optB88-vdW//rev-vdW-DF2 run on MoSi2 (I4/mmm), (102) surface, outer planes as cut: Mo/Si/Si/Mo at depths of 0.0/0.4/0.8/1.2 Å, axes: 3.2 × 3.2 × 7.9 Å (remark: not checked against measurements) finished: E_surf (at mid-range chemical potentials) = 2.86 J m⁻²
r²SCAN+rVV10 run on uncovered monoclinic HfO2(-111), reaction MoCl5 → MoCl4* + Cl* (dissociative adsorption), 1.31 nm² cell finished: ZPE shift of the forward reaction barrier, from the adsorbed state = 0.00 eV, zero-point vibrational energy (ZPVE) correction to the TS energy, relative to the separated reactants = 0.03 eV, zero-point correction to E_ads before reaction = 0.03 eV, zero-point vibrational energy (ZPVE) correction to the reaction energy of the product relative to the separated reactants = 0.04 eV
HSE06 on r²SCAN+rVV10 geometries run on wurtzite AlN with Zn on 25% of the cation sites and V on 12.5% of the cation sites, stress-free, one quasi-random Al30Zn12V6N48 cell, uniform polarization reversal through the layered hexagonal structure finished: calculated VBM–CBM gap (at the transition state) = 1.02 eV
LDA run on a 3-layer stack of BN in Ab Ca Ab stacking, sites lettered from the bottom, anions in capitals, doped by two symmetric gates, carriers at 300 K, atoms held fixed (remark: not checked against measurements; rough if the carriers fill a light pocket) finished: electron chemical potential referenced to the valence band maximum (VBM) at a hole density p2D = 3×10¹³ cm⁻² = 16 meV, electron chemical potential referenced to the valence band maximum (VBM) at a hole density p2D = 1×10¹³ cm⁻² = 47 meV, electron chemical potential referenced to the valence band maximum (VBM) at a hole density p2D = 0.3×10¹³ cm⁻² = 78 meV
r²SCAN run on PbZrO3 (Pbam), Ag on Pb's site, on the 4h site with 8 O neighbours at a mean 2.73 Å finished: Bader charge on Ag for defect charge state q = +1 = 1.11 e, Bader charge on Ag for defect charge state q = -1 = 0.64 e, Bader charge on Ag for defect charge state q = -3 = -0.33 e
PBEsol (partly with r²SCAN force constants) + T-matrix run on cubic In2O3, Sr atom occupying an In lattice site, S6-symmetric In site, charge -1 (remark: not checked against measurements; the defect's scattering is probably a little low; a weak resonance can come from the cell's size) finished: resonant frequency of phonon–defect scattering = 1.9 THz
r²SCAN-D4//ωB97X-D3(BJ) run on cleavage of the BCl(OSiH3)–Cl bond in gas-phase BCl2(OSiH3) (remark: not checked against measurements) finished: bond dissociation energy D_0 = 5.00 eV
r²SCAN run on NTa (P-6m2), interstitial H (H_i) diffusion, at the highest saddle for diffusion in three dimensions, H next to 1 N, host N displaced off the lattice sites finished: vibrational quantum of H for the lower of two modes orthogonal to the reaction coordinate (rigid host) = 241 meV, vibrational quantum of H for the higher of two modes orthogonal to the reaction coordinate (rigid host) = 352 meV
PBE0-D3(BJ) run on gas-phase reaction W(OiPr)6 → WH(OiPr)5 + Me2CO finished: magnitude of the imaginary frequency at the transition state = 240 cm-1, d(C-H) of the breaking bond in the transition state = 1.722 Å, d(W-O) of the breaking bond in the transition state = 2.602 Å, W-H distance of the forming bond at the TS = 1.754 Å
HSE06 run on In-deficient site (V_In) with added H close to the a-HfO2/a-In2O3 interface, 3.0 Å into the amorphous In2O3 from interface 1 (remark: one site in one model; a metastable level; the glass itself may hold the carrier; includes a wider rearrangement of the stack; this method missed its lab check) finished: Et − Ev (+1/0), a-In2O3 = 0.55 eV, Et − Ev (0/-1), a-In2O3 = 0.93 eV
LAK on r²SCAN geometries run on a-InGaZnO4 (cooling rate 3 K/ps), O atom (bonded to 3 In and 1 Ga; 2.95 Å from the defect) at an O vacancy holding one H (charge -1; as H on metal; the missing O was bonded to 2 Ga and 2 Zn; nearest metals Zn at 1.3 Å, Zn at 1.6 Å, Ga at 2.3 Å, In at 2.8 Å and Ga at 3.2 Å) (remark: such values missed their lab check; a learned potential made the glass; it may ionize in a larger cell; metals trap two of the electrons, and in HSE06 such forms are almost never as stable as charge +1) finished: ¹⁷O quadrupolar coupling constant C_Q = -2.42 MHz
B3LYP-D4/C-PCM with no outer waters run on aqueous [TaOF3(OH)(H2O)]⁻, distorted octahedral, singlet finished: shortest Ta–F bond length = 1.967 Å, longest Ta–F bond length = 1.983 Å, bond length R(Ta–O_oxo) = 1.771 Å, r(Ta-OH) = 1.974 Å, Ta–Ow bond distance = 2.440 Å
r²SCAN run on amorphous mixed oxide of indium, gallium and zinc in the atomic proportions 2:3:1, O atom (bonded to 1 In and 2 Ga; 3.87 Å from the defect) at interstitial H (charge -1; as a hydroxyl; nearest metals Zn at 2.4 Å, In at 2.5 Å, In at 2.5 Å, In at 2.6 Å and In at 2.9 Å) (remark: not checked against measurements; a learned potential made the glass; metals trap two of the electrons, and in HSE06 such forms are almost never as stable as charge +1; includes a lasting rearrangement of the glass; without the cell's charged background, about 0.2 eV higher per unit of positive charge; with the core hole its sign may differ) finished: ΔEB(O 1s, initial state) with respect to the pristine-film O average = 0.52 eV, initial-state contribution to the O 1s binding energy shift, referenced to the same atom with no defect present = -0.18 eV
RPBE//rev-vdW-DF2 run on reaction RuCl2(CO)3(g) + 4 [AlH(CH3)2]2(g) → RuAl6(s) + 2 AlCl(g) + 3 CO(g) + 4 H2(g) + 16 CH3(g) (remark: this method missed its lab check, putting depositions too far uphill) finished: electronic contribution to the reaction energy = 29.38 eV, Gibbs reaction energy at 200 °C, all gases at 1 bar each = 14.54 eV, Gibbs reaction energy at 300 °C, all gases at 1 bar each = 11.85 eV, Gibbs reaction energy at 400 °C, all gases at 1 bar each = 9.19 eV
scalar-relativistic r²SCAN run on Sc–Ti pair (neutral atoms, isolated), lowest electronic state found, relative to the separate atoms (remark: not checked against measurements; r2SCAN's free Ti atom has a configuration that isn't the lowest in CCSD(T)) finished: interatomic potential energy U(r) at r = 1.4 Å = 9.859 eV, interatomic potential energy U(r) at r = 1.5 Å = 5.195 eV, interatomic potential energy U(r) at r = 1.6 Å = 2.348 eV, interatomic potential energy U(r) at r = 1.8 Å = -0.173 eV, interatomic potential energy U(r) at r = 2 Å = -1.053 eV
binary-encounter-Bethe (BEB) theory on Hartree-Fock orbitals with an ωB97M-V threshold run on gaseous SiCl2(NH2)2, name: diaminodichlorosilane (remark: not checked against measurements) finished: electron-impact total ionization cross section (TICS) at 12 eV = 0.207 Å², electron-impact total ionization cross section (TICS) at 15 eV = 1.54 Å², electron-impact total ionization cross section (TICS) at 20 eV = 4.52 Å², electron-impact total ionization cross section (TICS) at 30 eV = 8.94 Å², electron-impact total ionization cross section (TICS) at 50 eV = 12.7 Å², electron-impact total ionization cross section (TICS) at 70 eV = 13.5 Å²
rev-vdW-DF2 run on one Sc atom on a free-standing trigonal-prismatic (1H) TaS2 monolayer missing one S atom from its upper face, at the transition state for passing through finished: height relative to the layer mid-plane (negative below) = -0.17 Å, Bader charge on the Sc atom = 1.56 e, Hirshfeld moment on Sc = 0.00 μB, M_tot = 0 μB, nearest-neighbour Sc–S distance = 2.39 Å, nearest-neighbour Sc–Ta distance = 3.03 Å
rev-vdW-DF2//r²SCAN+rVV10 run on clean TiN(100), inhibitor layer of ethanethiol (bound by EtSH → C2H5S* + ½ H2), 1.78 nm² cell (remark: r2SCAN+rVV10 missed its lab check on layers' densities and losses) finished: reaction energy per added molecule from 3.9 to 4.5 per nm² = -1.17 eV, reaction energy per added molecule from 4.5 to 5 per nm² = -0.84 eV
HISS + one-dimensional multiphonon theory with HSE06 coupling run on zincblende GeSi, Hg atom occupying a Si lattice site, an ordered alloy, net spin 1 μB at charge -1 and 0 μB at charge -2 (remark: other routes probably dominate; such values missed their lab check badly, and real capture can be far faster) finished: electron trapping cross-section at 300 K, direct multiphonon mechanism, trap charge -1 before capture = 1.4e-21 cm²
r²SCAN run on O vacancy holding two H in amorphous In-Zn oxide (In:Zn = 1:5), mean over sites, Fermi level at the conduction band minimum, against ½O2 and ½H2 (remark: a learned potential made the glass; not checked against measurements) finished: ΔEf (charge +2) = 2.04 eV, ΔEf (charge 0) = 3.49 eV
dielectric-dependent range-separated hybrid r²SCAN run on Mo on an outer site of N in free-standing monolayer MoSi2N4 finished: stable charge state at midgap Fermi level = 0.00 e, most positive thermodynamically stable charge = 0.00 e, lowest accessible stable charge state q = -1 e
B2GP-PLYP-D3(BJ)//ωB97X-D3(BJ) run on gas-phase dissociation Rh(Me-amd)(cod) → Rh(cod) + Me-amd, Me-amd: N,N'-dimethylacetamidinato, cod: 1,5-cyclooctadiene (remark: not checked against measurements) finished: bond dissociation energy D_0 = 4.14 eV
PBEsol run on NiSi2, [11-2]-oriented open step edge on the (111) face, fluorite structure, unreconstructed, terrace ending in a whole Si-Ni-Si layer, one layer high, from the vicinal (132) surface with terraces 7.6 Å wide, lowest-energy edge termination in PBEsol at midway chemical potentials, whose least coordinated atom is Si with 5 neighbours, stoichiometric, mean over the Si atoms with 7 neighbours within 2.80 Å finished: displacement Δz from the ideal bulk site along the outward normal of the vicinal surface = -0.03 Å, average bond length change relative to bulk = -0.7 %
LAK run on Si on Mo's site in a stack of amorphous Al2O3 between Mo(110) electrodes, in the electrode's outer plane at interface 1, at a site bonded to 3 Al + 10 Mo, 8.9×10¹³ per cm² (remark: one site in one model; unstable Bader basins) finished: QTAIM atomic charge of Si = -1.04 e
PBE0-D3(BJ) run on the gas-phase reaction GeH3(hmds) → GeH2 + SiMe3(NHSiMe3), hmds: bis(trimethylsilyl)amido (remark: not checked against measurements) finished: one-step enthalpic barrier at 298 K = 216.2 kJ mol⁻¹, activation entropy ΔS‡ at T = 298 K and p = 1 bar for a single step = -1 J/(mol K)
rev-vdW-DF2 run on Mo(CH2CHCH2)Cp(CO) adsorbed on Mo(321) finished: Bader charge on the adsorbate (net) = -2.80 e, work function change upon adsorption at one adsorbate per 1.67 nm² = -0.52 eV, highest harmonic wavenumber of the adsorbate = 3094 cm-1
scalar-relativistic r²SCAN run on Ru–Ba pair (neutral atoms, isolated), lowest electronic state found, spin-unrestricted finished: ⟨S²⟩ at 0.35 Å = 0.00, ⟨S²⟩ at 0.4 Å = 0.00, ⟨S²⟩ at 0.45 Å = 0.00, ⟨S²⟩ at 0.5 Å = 0.00, ⟨S²⟩ at 0.6 Å = 2.01, ⟨S²⟩ at 0.7 Å = 1.01
RPBE//rev-vdW-DF2 run on reaction SiClOC(CH3)(CHC(CH3)(O))* → SiOC(CH3)(CHC(CH3)(O))* + Cl* on Ni/Si-terminated NiSi(010) (axes b < a < c) finished: intrinsic activation energy of the surface step, from the adsorbed reactant = 0.70 eV
rev-vdW-DF2//r²SCAN+rVV10 run on Rh(111) with 6.0 Cl per nm² on its terrace, etch step *RhCl + *Cl → RhCl2(g) (the Rh is an adatom, and takes Cl from the terrace), 0.99 nm² cell (remark: not checked against measurements; another form of the site takes a further ligand with no barrier; its electronic state is in doubt; other bonds change too; r2SCAN+rVV10's magnetism here may be an artefact; the open-shell product is less sure) finished: overall energy barrier, desorption included (largest energy rise from any state to any later state) = 3.90 eV
HSE06 run on monoclinic P21/c ZrO2 co-doped with Y (3.12%) and V (3.12%) on the cation sublattice, stress-free, one quasi-random Zr30YVO64 cell (remark: not checked against measurements) finished: calculated VBM–CBM gap (counting any defect levels) = 3.45 eV
transition-state theory on rev-vdW-DF2//r²SCAN+rVV10 run on non-crystalline Al2O3 with 7.2 surface OH groups per square nanometer, reaction MoF6 → MoF5* + F* at a full inhibitor layer of butylphosphonic acid (bound by BuPO3H2 + OH* → PC4H10O3* + H2O; 5.4 per nm²), less one molecule per cell,, 1.11 nm² cell, gas at 10 Pa (remark: not checked against measurements; a higher saddle may lie on the way; an unconfirmed saddle; one patch of a glass that a learned potential made; the reference layer relaxed to a lower form; the slab has a lower form; with estimated vibrations) finished: log10 of the rate constant from the adsorbed state in s⁻¹ at 400 °C = 1.0
r²SCAN+rVV10 run on non-polar orthorhombic (Pbcn) HfO2 with N on 6.25% of the anion sites and compensating vacancies on 3.12% of the O sites, stress-free, Hf32O58N4 cell (remark: not checked against measurements) finished: shortest pseudocubic lattice parameter = 4.974 Å, pseudocubic lattice parameter bpc, with apc ≤ bpc ≤ cpc = 5.190 Å, longest pseudocubic axis = 5.604 Å